Calculated properties

Formula; Space group; System; Theory; Remark; Result
zircon scandium orthovanadate; -; Si substituting for vanadium, in the growth that favours it most; r2SCAN with HSE06 band edges; further charges may be stable; formation energy (E_F = E_g/2) 0.95 eV
P213 PtAl(111) on P-3m1 Pr2O2Se(0001); -; -; r2SCAN+rVV10 with HSE06 band edges; "this method failed a lab check: a barrier's change between two metals on one substrate; 4f levels left out"; "electron Schottky barrier 1.81 eV; hole Schottky barrier 1.19 eV"
Al2Pt3Nb; P4/mmm; -; r2SCAN; -; "principal component of the electric field gradient at the niobium site 0.57 ×10²¹ V/m²; magnitude of the Nb quadrupole coupling constant 4.38 MHz; highest nuclear quadrupole resonance frequency of niobium 0.730 MHz"
rhenium trioxide-structured ReO3(110)/Bi(0001) interface; -; -; r2SCAN+rVV10; -; "interfacial cleavage energy 0.35 J/m^2; work of adhesion (capped at twice the metal surface energy) 0.35 J/m^2; wetting angle θ 82 degrees; interfacial spacing d 2.43 Å"
Sb3Te2S; P-3m1; -; r2SCAN+rVV10; -; "principal component of the electric field gradient at the sulfur site -0.07 ×10²¹ V/m²; magnitude of the S quadrupole coupling constant 0.112 MHz; highest nuclear quadrupole resonance frequency of sulfur 0.056 MHz"
Zn5Pd2Ir; I4/mmm; Mössbauer hyperfine parameters of 193Ir; r2SCAN; -; "quadrupole splitting ΔE_Q of Ir -1.48 mm/s; principal component of the electric field gradient at the iridium site -9.60 ×10²¹ V/m²; EFG asymmetry parameter η at the Ir site 0.00"
HgBiKF6; P-31c; -; r2SCAN; -; "principal component of the electric field gradient at the mercury site 13.1 ×10²¹ V/m²; EFG asymmetry parameter η at the Hg site 0.00; magnitude of the Hg quadrupole coupling constant 122 MHz; highest nuclear quadrupole resonance frequency of mercury 61.2 MHz"
CdGe0.25Sn0.75As2; I-42d; random solid solution; HSE06; -; calculated bandgap 0.3 eV
Bi2Sn3Te2S4; R-3m; -; r2SCAN + SOC; The undoped crystal's own electrons and holes change the coefficient by 10 μV/K or more up to 10¹⁹ per cm³ at 300 K, up to 10²⁰ at 600 K and up to 10²⁰ at 900 K, and the second set's often at heavier doping and lower temperature too. Those values hang on the gap, and on giving electrons and holes the same relaxation time. r2SCAN usually makes a gap too narrow. HSE06 gives these bands a gap of 0.12 eV; "undoped a-axis Seebeck coefficient at 300 K -8 μV K⁻¹; undoped a-axis Seebeck coefficient at 600 K 0 μV K⁻¹; undoped a-axis Seebeck coefficient at 900 K 3 μV K⁻¹; Seebeck coefficient S_c of the undoped material at 300 K 220 μV K⁻¹; Seebeck coefficient S_c of the undoped material at 600 K 224 μV K⁻¹; Seebeck coefficient S_c of the undoped material at 900 K 150 μV K⁻¹"
PtCu3Au4; C2/m; -; r2SCAN; -; "principal component of the electric field gradient at the platinum site 7.14 ×10²¹ V/m²; EFG asymmetry parameter η at the Pt site 0.86"
Hg2SrF8; I422; -; r2SCAN; -; "rms vibrational amplitude of strontium in the c direction at 298 K 0.103 Å; square root of the mean-square displacement (MSD) of Sr along an axis normal to c at 298 K 0.132 Å; rms vibrational amplitude of mercury in the c direction at 298 K 0.144 Å; square root of the mean-square displacement (MSD) of Hg along an axis normal to c at 298 K 0.115 Å; rms vibrational amplitude of fluorine in the c direction at 298 K 0.190 Å; square root of the mean-square displacement (MSD) of F along an axis normal to c at 298 K 0.161 Å"
C18H28MnN6O2S2; P-1; -; r2SCAN + SOC; -; "MAE/V 0.0039 MJ/m³; magnetic anisotropy energy (MAE) 0.013 meV per magnetic atom"
Ni9NbMg2; P4/mmm; -; r2SCAN + SOC; -; "MAE/V 0.12 MJ/m³; magnetic anisotropy energy (MAE) 0.028 meV per magnetic atom"
In2Se3-oct on GeBi2Te4; -; -; r2SCAN+rVV10 with HSE06 band edges; unreliable, as it has next to no gap; E_c(In2Se3-oct) - E_c(GeBi2Te4) -0.461 eV
AlGa3Cu4Se8; P1; -; GW (G0W0@r2SCAN); -; calculated energy gap including spin-orbit interaction 1.57 eV
KH2PO3S; Cm; -; r2SCAN; -; hole Fröhlich parameter α_h 10.3
Ga2Na2GeS6; Fdd2; mobile electrons; r2SCAN + SOC; -; "maximum PF/τ at 300 K 7.3 ×10¹⁰ W/(m K² s); maximum PF/τ at 600 K 9.0 ×10¹⁰ W/(m K² s); maximum PF/τ at 900 K 8.9 ×10¹⁰ W/(m K² s)"
Fe4HfP2; P4_2/mnm; -; r2SCAN + SOC; -; "Hf orbital magnetic moment (spin quantization axis along c) -0.026 μB; Fe orbital magnetic moment (spin quantization axis along c) 0.072 μB; m_L(Hf) with spins along the a direction -0.012 μB; m_L(Fe) with spins along the a direction 0.061 μB"
lutetium vanadate (LuVO4); Cmcm; free holes; HSE06 + SOC; -; "Seebeck coefficient at 900 K and a carrier concentration of 1e+18 cm⁻³ 800 μV K⁻¹; Seebeck coefficient at 900 K and a carrier concentration of 1e+19 cm⁻³ 602 μV K⁻¹; Seebeck coefficient at 900 K and a carrier concentration of 1e+20 cm⁻³ 404 μV K⁻¹; Seebeck coefficient at 900 K and a carrier concentration of 1e+21 cm⁻³ 211 μV K⁻¹"
Ta4Ca5O15; P-3c1; -; r2SCAN; -; "dimensionless Fröhlich coupling strength for electrons 3.43; conduction-band polaron binding energy 256 meV; polaronic electron mass 3.9 m₀"
FeCu2Se4; Imma; -; r2SCAN + SOC; -; "MAE/V 0.054 MJ/m³; magnetic anisotropy energy (MAE) 0.046 meV per magnetic atom"
Mo2Gd2O7; I4_1/a; Gd 3d5/2 core-level photoemission; r2SCAN+U; -; core-level-to-VBM binding energy difference 1186.06 eV
AuCoTe2; R-3m; -; r2SCAN; -; "principal component of the electric field gradient at the gold site -40.8 ×10²¹ V/m²; EFG asymmetry parameter η at the Au site 0.00"
h-boron nitride; P6_3/mmc; Ru substituting for B; HSE06; further charges may be stable; E_CBM - E(-2/-1) 0.37 eV
Ba2HfO4; I4/mmm; Nb on Hf's site; r2SCAN with HSE06 band edges; -; "E(0/+1) - E_VBM 3.98 eV; E_CBM - E(0/+1) 0.87 eV; E_CBM - E(-1/0) 0.34 eV"
V5WMn6; Cmmm; -; r2SCAN + SOC; -; "MAE/V 0.48 MJ/m³; magnetic anisotropy energy (MAE) 0.044 meV per magnetic atom"
Ba3AlO5; I4/mcm; -; HSE06; -; calculated bandgap 0.2 eV
AuRb6H2Cl3; C2/m; Mössbauer hyperfine parameters of 197Au; r2SCAN+rVV10; -; "quadrupole splitting ΔE_Q of Au 0.24 mm/s; principal component of the electric field gradient at the gold site 2.28 ×10²¹ V/m²; EFG asymmetry parameter η at the Au site 0.06"
tetragonal Heusler FeRh2Sb; -; -; r2SCAN + SOC; -; "Rh orbital magnetic moment (spin quantization axis along c) 0.008 μB; Fe orbital magnetic moment (spin quantization axis along c) 0.072 μB; Sb orbital magnetic moment (spin quantization axis along c) 0.002 μB; m_L(Rh) with spins along the a direction 0.007 μB; m_L(Fe) with spins along the a direction 0.046 μB; m_L(Sb) with spins along the a direction 0.001 μB"
Mo2V6Ta; C2/m; -; r2SCAN; -; 46 component of the elastic stiffness tensor in Voigt notation -1.7 GPa
Co2PdTe3; P21/m; -; r2SCAN; -; Weiss temperature 57 K
Ni2Rh3; C2/m; -; r2SCAN + SOC; -; magnetic anisotropy energy (MAE) 0.020 meV per magnetic atom